Calculated properties

Compound  Case  Functional  Remark  Shift of the lowest split CBM level upon doping [eV]  Spectral weight of the lowest CBM-derived level [%]  Shift of the second-lowest split CBM level upon doping [eV]  Spectral weight of the first excited sublevel of the split conduction band minimum (CBM) [%]
Se-doped GaAlAs2 (P-4m2, 1.4×10²¹ cm⁻³, 6.25% of As sites substituted)  ordered alloy phase, periodic dopants in the neutral charge state, undoped r2SCAN lattice vectors, spin-orbit effects omitted  HSE06 on r2SCAN geometries  not checked against measurements  -0.179  48  -0.058  50